Computed values

According to SCAN, ordered PbSnTe₀.₅Se₁.₅ (I4/mmm, tetragonal) (remark: doubtful: it includes the strain energy of another functional's geometry) has an energy of mixing from PbSnTe2 and PbSnSe2 in the P4/mmm structure of 29.04 meV/atom.